PET-OMat-S (machine-learned potential) predicts that GaB₂As₂Sb (space group Imm2, orthorhombic) has a lowest optical phonon at the zone centre (negative if imaginary) of 77.74 cm⁻¹.

AFQMC predicts that Sr₂AsBr (space group R3̄m, rhombohedral) has a cohesive energy of 3.700 eV/atom.

HSE06 gives BaSr₂Hg₄ (space group Immm, orthorhombic) (-4.5% (001) biaxial strain, out-of-plane dimension fixed) a density of states within about 0.2 eV of the Fermi level of 0.618 states/eV per atom, an energy relative to the unstrained cell of 26.75 meV/atom and a mean in-plane stress, positive in tension of -3.118 GPa.

PBEsol gives CaTi2O5 (space group P-1) (remark: doubtful) an electron effective mass of 1.31 electron masses.